First-principles data

crystal; space group; system; method; ε_misfit on Al(111) (best simple lattice match) [%]; misfit strain for the best symmetry-preserving match to Al(111) [%]; in-plane strain for the best simple symmetry-conserving match to the aluminum (111) substrate [%]; minimum coincidence cell area A_min on Al(111) (misfit ≤ 2%) [Å²]
hexagonal InTi3B4; P-6m2, no. 187; substrate: Al(111); r2SCAN; 7.7; 6.6; 7.7; 131